a-Ta₃N₅, reaction Ta-N + CH3OH → Ta-OCH3 + H-N of one molecule with one Ta-N bond, at one 2.11 Å bond chosen for a low-lying TS, where the attacked Ta has 6 N neighbors and the leaving N has 4 Ta, at 95°, 119° and 148° to the bond by r2SCAN+rVV10 (remark: this method missed its lab check on reaction energies; a learned potential made the glass; other bonds change too; the search is unsure in glasses with a metal; the attacked bond doesn't fully break) -> reaction free energy ΔG (T = 25 °C, p = 1 bar for each gas) 1.06 eV, reaction free energy ΔG (T = 400 °C, p = 1 bar for each gas) 1.84 eV, reaction free energy ΔG (T = 900 °C, p = 1 bar for each gas) 2.84 eV
the reaction Si(CH3)3(OCH(CH2N(CH3)2)(CH3))* → Si(CH3)2(OCH(CH2N(CH3)2)(CH3))* + CH3* on Ni(111) by rev-vdW-DF2 (remark: not checked against measurements) -> ΔrE for separately adsorbed species -0.49 eV
a-InGaZnO₄ model prepared by cooling at 270 K/ps, O atom (bonded to 1 In, 1 Ga and 1 Zn; to 1 In, 1 Ga and 2 Zn without the defect; 3.47 Å from the defect) at an O vacancy with one H 4.0 Å away (charge +1; as H on metal; the missing O was bonded to 1 In and 2 Zn; the metals nearest to the vacant site are Zn at 1.8 Å, In at 2.2 Å, Zn at 2.3 Å, In at 2.8 Å and Ga at 3.1 Å) by HSE06 on r2SCAN geometries (remark: such values missed their lab check; a learned potential made the glass; includes a lasting rearrangement of the glass) -> nuclear quadrupole coupling constant C_Q of ¹⁷O 4.16 MHz
monoclinic ZrO2 (P21/c), Al on Zr's site next to N on O's site, charge -1, spin 1/2, on the O site with 3 Zr at a mean 2.09 Å, about C1 symmetry, nucleus: O with 4 Zr at 2.13 to 2.31 Å, 3.07 Å from the atom with the most spin by PBEsol on HSE06 geometries (remark: this charge is never the stable one) -> isotropic part of the ¹⁷O hyperfine tensor -3.94 MHz, uniaxial hyperfine constant b of the oxygen-17 nucleus (A∥ = a + 2b) -2.17 MHz, oxygen-17 quadrupole coupling constant (QCC) -0.74 MHz, atomic spin population (Voronoi partitioning) 0.014 electrons
HfZrO4 (Pc), F on O's site next to W on Hf's site, polar orthorhombic phase, Hf and Zr in alternate (001) planes, charge 0, spin 3/2, on the O site with 2 Hf and 1 Zr at a mean 2.11 Å, about C1 symmetry, nucleus: W with 5 O at 2.04 to 2.16 Å and 1 F at 2.20 Å, part of the defect and with the most spin by DFT-HSE06 (remark: transition-metal guests' couplings missed their lab check; much of the isotropic part may be the PAW potential's error; the PAW potential made test molecules' isotropic parts too large; the orbital term is left out, and may be large; the isotropic part lacks core polarization; in a test radical the isotropic part was over 25% off the all-electron value) -> ¹⁸³W A-tensor principal component with the smallest absolute value -136 MHz, tungsten-183 principal hyperfine parameter (middle by magnitude) -142 MHz, ¹⁸³W principal hyperfine coupling constant of largest magnitude -147 MHz
hydroxylated monoclinic HfO₂(1̄11) slab carrying 2.3 terminal OH groups, 2.3 bridging OH groups and 2.3 H₂O molecules per square nanometer of surface, N atom (in C8H25N4Sn; bonded to 2 C and Sn, and to Hf of the surface) of reacted Sn(NMe2)4 (turned into C8H25N4Sn (with H from the slab, on Hf and O)), θ = 0.76 nm⁻² by r2SCAN ΔSCF on r2SCAN+rVV10 geometries (remark: its lab check passed, but had no case like this; other products may be lower) -> N 1s core-level binding energy (CLBE, from the surface's pre-adsorption vacuum level, aligned to one measured peak) 402.95 eV
alpha-SnO (P4/nmm), sodium–hydrogen complex (Na_Sn–Hᵢ), charge 0, C1 symmetry, local vibrational mode: the 3rd highest of 3, a bend or wag of H across its bond to O by DFT-r2SCAN -> harmonic wavenumber ν̃ 773 cm⁻¹, wavenumber ν̃ in the harmonic approximation for ²H on the defect's H site 572 cm⁻¹, harmonic wavenumber after ¹⁶O → ¹⁸O isotopic substitution of one oxygen atom 0.98 Å from the defect's hydrogen 771 cm⁻¹
bilayer of BiTeCl (Cl-Bi-Te from the bottom) on BiTeCl (Te-Bi-Cl from the bottom) sliding from AbC AcB to AbC BaC stacking, stacking notation starts at the bottom, capitals mark anions by DFT (LDA) (remark: the same calculation in r2SCAN+rVV10 missed its lab check) -> shear domain wall width (Frenkel-Kontorova model) 2.60 nm
bixbyite Y₂O₃, calcium–hydrogen complex (Ca_Y–Hᵢ), energetically preferred configuration in each charge state by DFT-HSE06 (remark: not checked against measurements) -> formation energy relative to the unstrained crystal at -1.5% hydrostatic volume strain, defect charge 0 60 meV, formation energy relative to the unstrained crystal at +1.5% hydrostatic volume strain, defect charge 0 -63 meV, E_f(ε) − E_f(0) for charge state q = 0, biaxial strain ε = -2% in the (001) plane, most favorable orientation 2 meV, E_f(ε) − E_f(0) for charge state q = 0, biaxial strain ε = +2% in the (001) plane, most favorable orientation -140 meV, formation enthalpy change of the defect in charge state 0 with uniaxial loading along [110] to -1% strain, preferred orientation -1 meV, formation enthalpy change of the defect in charge state 0 with uniaxial loading along [110] to +1% strain, preferred orientation -39 meV
non-crystalline In–Ga–Zn oxide with [In]:[Ga]:[Zn] = 5:1:6, In atom (bonded to 5 O; to 6 O without the defect; 2.18 Å from the defect) at an O vacancy (charge +2; the missing O was bonded to 2 In and 2 Zn; nearest metals Zn at 2.1 Å, In at 2.2 Å, In at 2.6 Å, Zn at 2.8 Å and Zn at 3.1 Å) by LAK on r2SCAN geometries (remark: such values missed their lab check, which had only other elements; a learned potential made the glass) -> ¹¹⁵In quadrupolar coupling constant C_Q 90 MHz
monoclinic HfO₂(010) sandwiched between Mo(110) electrodes with 5.6 additional O atoms/nm², Y on Hf's site (3.0 Å into the monoclinic HfO2(010) from the electrode's outer plane; nearest its centre are Y at 0.0 Å, O at 2.2 Å and O at 2.2 Å) in a stack by PBEsol on r2SCAN geometries (remark: atoms' shifts narrowly missed their lab check; one small model of the interface; atoms move off their sites) -> defect-induced ΔEB(Hf 4f) (initial state, one atom 3.4 Å from the defect center, higher of 2 distinct values there) -0.03 eV, defect-induced ΔEB(Mo 3d) (initial state, one atom 3.4 Å from the defect center, lower of 2 distinct values there) -0.06 eV, defect-induced ΔEB(Mo 3d) (initial state, one atom 3.4 Å from the defect center, higher of 2 distinct values there) 0.07 eV, initial-state O 1s binding energy shift due to the defect, for a single atom 3.4 Å from the defect centre 0.63 eV, defect-induced Hf 4f XPS binding energy shift in the initial-state approximation for an atom located 3.5 Å from the center of the defect, ranked 3rd of the 3 types there in descending order of value -0.10 eV, initial-state Hf 4f core-level shift (CLS) in binding energy due to the defect for a single atom at 3.5 Å from its centre (2nd highest in value of 3 inequivalent sites there) -0.02 eV
a-ZnSnO₃, reaction Sn-O + HF → Sn-F + H-O of one molecule with one Sn-O bond, minimum over the sampled bonds of this type by r2SCAN on r2SCAN+rVV10 geometries (remark: the same calculation in r2SCAN+rVV10 missed its lab check on reaction energies; a learned potential made the glass; the search is unsure in glasses with a metal; the attacked bond doesn't fully break) -> overall reaction energy from the free gas molecule and guest-free glass to the product (negative if downhill) -0.83 eV
Ge(100)-(2×1)-H with H–Ge–Ge–H dimers, after uptake of 1.6 O per nm², removal of one surface atom as GeO(g), A = 1.28 nm² per surface cell by rev-vdW-DF2//r2SCAN+rVV10 (remark: not checked against measurements; a rebuilt layer, which a real surface needn't reach; an upper bound) -> E_removal (easiest site found, any ligands from the surface) 3.23 eV
TiSi₂ (Fddd), P trapped at a vacancy of Si by PBEsol on rescaled r2SCAN geometries (remark: not checked against measurements; the lowest interstitial has a host atom off its site, which may take a high barrier to reach; in the undisturbed crystal it would dissolve less, bind to vacancies more strongly and perhaps move faster) -> base-10 logarithm of the number of vacancies per host atom needed to bind half of the phosphorus atoms at 100 °C -73.2, base-10 logarithm of the number of vacancies per host atom needed to bind half of the phosphorus atoms at 400 °C -40.3, base-10 logarithm of the number of vacancies per host atom needed to bind half of the phosphorus atoms at 800 °C -25.1
H-terminated InN(0001) apart from the reaction site, reaction H2O(g) + C2H5* → OH* + C2H6(g) (exchange with a surface group; the molecule's H atom bonds to the surface group's C atom, and the rest of the molecule stays on the surface) at a surface In atom, H adatoms at 0.75 per surface atom, one of them on an adjacent In, 1.30 nm² cell by transition-state theory on ωB97M-V//r2SCAN+rVV10 (remark: not checked against measurements) -> log10 of the number of barrier crossings per second per free site from the gas at 1 Torr, 400 °C 3.5, log10 of the number of barrier crossings per second per free site from the gas at 1 Torr, 550 °C 3.4, log10 of the number of barrier crossings per second per free site from the gas at 1 Torr, 700 °C 3.3, log10 of the rate constant in s⁻¹ from the adsorbed state at 400 °C 5.5, log10 of the rate constant in s⁻¹ from the adsorbed state at 550 °C 6.8, log10 of the rate constant in s⁻¹ from the adsorbed state at 700 °C 7.7
reaction Zr(CH3O)(MeCp)2(CH3)* + H* → Zr(CH3O)(MeCp)2* + CH4* on Al-terminated D023-ZrAl3(110) by harmonic transition-state theory on RPBE//rev-vdW-DF2 -> log10 of the forward rate constant in s⁻¹ at 200 °C, per site at unit coverages 2.4, log10 of the forward rate constant in s⁻¹ at 300 °C, per site at unit coverages 4.0, log10 of the forward rate constant in s⁻¹ at 400 °C, per site at unit coverages 5.2, log₁₀(k_−1/s⁻¹), reverse step, per site with θ = 1 for each reacting adsorbate, T = 300 °C -7.7
bilayer of α-In2Se3-type In2S3 (fourfold side down) on α-In2Se3-type In2S3 (fourfold side up) with its upper layer shifted 5/12 of the cell's long diagonal from AcBbA AbBcA stacking, at -4% biaxial strain, sites lettered from the bottom, anions in capitals, AcBbA BcCaB is at 1/3 by r2SCAN+rVV10 (remark: not checked against measurements; a layer's own planes slip at some shifts, so it may keep its form only by symmetry) -> total energy with respect to the AcBbA BcCaB configuration 6.81 meV per unit cell, interlayer separation measured between the facing planes of atoms 3.115 Å, electrostatic potential step Δφ across the slab (vacuum above minus below) 16.5 mV
interstitial H near the a-La₂O₃/a-SiO₂ interface, z = 2.8 Å into a-La₂O₃ (z = 0 at interface 1), bonding neighbors: q = +1, 1 La + 1 O, and q = -1, 4 La by DFT-HSE06 (remark: one site in one model; shallow levels aren't counted; its depth differs with its charge) -> lowest-formation-energy charge state with the Fermi level at the valence band edge of amorphous La₂O₃ 1 e, stable charge q with the Fermi energy at the amorphous La₂O₃ conduction-band edge -1 e
Si3Ge (P-4m2) with Al on 0.521% of the Si sites (1.9×10²⁰ cm⁻³), ordered alloy, periodic array of neutral dopants, site beside 2 Si and 2 Ge, at the undoped r2SCAN lattice, site symmetry mm2, no spin-orbit coupling by LAK on r2SCAN geometries (remark: the same calculation in HSE06 missed its lab check; another form is close in energy, and other methods may prefer it) -> rigid-band optical mass of the undoped host at the same hole density 0.328 m₀, unscreened plasma frequency ħω_p (rigid-band model of the undoped host, same hole density) 0.890 eV
ZnO (P63mc) with Tl on 2.78% of the Zn sites (1.2×10²¹ cm⁻³), periodic array of neutral dopants, at the undoped r2SCAN lattice, site symmetry 3m by DFT-r2SCAN (remark: not checked against measurements) -> avg. NN bond length at the Tl atom 2.226 Å, shortest nearest-neighbour bond length at the thallium atom 2.218 Å, maximum nearest-neighbour distance of Tl 2.252 Å, off-centre displacement of thallium 0.05 Å, total moment μ_tot per dopant 0.46 Bohr magnetons, mean undoped-host bond length at the substitution site 1.973 Å
a-MgAl₂O₄, one Kr atom, most stable site in a single supercell, center 2.31 Å from the nearest unperturbed host atom, shortest guest–host distance d(Kr–Mg) = 2.60 Å by r2SCAN on r2SCAN+rVV10 geometries (remark: not checked against measurements; a learned potential made the glass; bonds of the glass change) -> binding energy of the dissolved species in the host (free gas as zero, negative if bound) 1.53 eV
α-Al₂O₃, gallium–copper complex (Ga_Al–Cuᵢ), charge 0, spin 1/2, about C3 symmetry, nucleus: Cu with 1 Ga at 2.10 Å, 6 O at 2.12 to 2.17 Å and 1 Al at 2.28 Å, part of the defect, 2.1 Å from the atom with the most spin by PBEsol on HSE06 geometries (remark: this charge is never the stable one) -> atomic spin population (Voronoi partitioning) 0.163 electrons
oxidation of the In–As bond in In(OH)₂(H₂O)-AsH₂ (a cluster model of InAs) by aqueous H₂O₂ in the presence of H₃O⁺, alternative pathway (not the lowest found), stepwise oxidation, +3 explicit H2O, 1 M etchant preassociated by PBE0-D3(BJ)/SMD//B3LYP-D4 (remark: this method missed its lab check; the vibrations don't confirm a saddle; the metal has fewer neighbors than in many solids, so may react far more easily than its film; the metal may hold too few waters; ωB97M-V's barriers on metals are below measured ones) -> largest free energy barrier at 25 °C measured from the reactants or any preceding minimum 87.9 kJ/mol
LaF₃ surface with (0001) orientation, ligand transfer F* + BCl3 → Cl* + BFCl2, which hands Cl to a top La atom (originally bonded to 9 F; already with 1 Cl in place of as many F), A = 1.33 nm² per surface cell by r2SCAN+rVV10 (remark: other bonds change too) -> Cl-La separation at the saddle point (bond formed in the reaction) 3.20 Å, B-F separation at the saddle point (bond formed in the reaction) 1.39 Å, B-Cl separation at the saddle point (bond broken in the reaction) 1.96 Å, F–La separation at the saddle point (shortest of 3 bonds broken in the reaction) 2.78 Å, F–La separation at the saddle point (longest of 3 bonds broken in the reaction) 5.00 Å, ω_imag at the TS, lower bound on its absolute value 29 cm⁻¹
α-In₂Se₃-type AlGaSe₃ monolayer ordered Se-Al-Se-Ga-Se upward, AbCaB (6-fold/6-fold, centred middle anion) vs. polar phase with 4-fold metal at bottom, cell fixed at the polar one by DFT-PBEsol (remark: not checked against measurements) -> energy relative to the polar phase 53.52 meV per 5-atom cell
bare TiN(100), C atom (bonded to 3 H and B) of intact adsorbed BMe3, coverage 0.86 per nm² by r2SCAN on r2SCAN+rVV10 geometries (remark: the hole is probably overscreened in this small cell) -> C Bader charge (core-hole state, incl. hole charge) -1.34 e, screening electrons gained by the adsorbate with the core hole (Bader count, which overstates charge transfer) 0.39
the reaction AlH(CH3)Cl* → AlHCl* + CH3* on Al/Cu-terminated θ-CuAl2(101) by RPBE//rev-vdW-DF2 (remark: this method puts whole depositions too far uphill) -> ΔrE for separately adsorbed species 0.09 eV
(110)-oriented copper with 2.8 × 10¹⁴ sulfur atoms/cm² added to its bare surface, recoil ejection of S from the surface, T = 0 K, cell area A = 0.72 nm², outward recoil ⊥ surface, outermost S bound to 5 substrate Cu atoms by PBEsol on r2SCAN geometries (remark: the same calculation in r2SCAN missed its lab check on differences between elements' cohesive energies) -> unrelaxed binding energy of S (cost of removal as a neutral atom, all atoms fixed) 5.63 eV
Be-substituted polar orthorhombic ZrO₂ with Be on 3.12% of cation sites and 1.56% of the O sites vacant to compensate it, +2% biaxially strained (111) film, disorder represented by a single Zr₃₁BeO₆₃ SQS, concerted polarization flip along the tetragonal pathway by DFT-PBEsol (remark: not checked against measurements) -> activation barrier for ferroelectric switching 29.6 meV per formula unit, energy of the switched state referenced to the as-built state, dopants staying on the same sites 13.3 meV per formula unit, half of the polarisation reversal 2P_s along the c-axis 42.8 μC/cm2
WO₂Cl₂* dissociation into WO₂Cl* and Cl* on the Si-terminated (112) surface of tetragonal WSi₂ with 12.9 preadsorbed O atoms per nm², lateral cell area: 1.24 nm² by rev-vdW-DF2 (remark: this method missed its lab check on clean surfaces' barriers; the surface itself rearranges; may include a further rebuilding of the surface; any barrier to entering the layer is left out) -> transition-state energy referenced to the vapor-phase reactant 0.03 eV
non-crystalline In–Ga–Zn oxide with [In]:[Ga]:[Zn] = 1:2:1, Ga atom (bonded to 4 O; 3.78 Å from the defect) at interstitial H (charge +1; as a hydroxyl; nearest metals Ga at 2.4 Å, Ga at 2.4 Å, Zn at 2.6 Å, Zn at 2.7 Å and In at 2.8 Å) by LAK on r2SCAN geometries (remark: such values missed their lab check; a learned potential made the glass) -> NQCC C_Q for Ga-71 12.0 MHz
gas-phase ion-pair formation e⁻ + Pt(vtms)(CO)2 → Pt(CO)2⁻ + SiMe3(vinyl)⁺ + e⁻, vtms: vinyltrimethylsilane by r2SCAN-D4//ωB97X-D3(BJ) (remark: not checked against measurements) -> reaction threshold energy from thermochemistry at 0 K 9.01 eV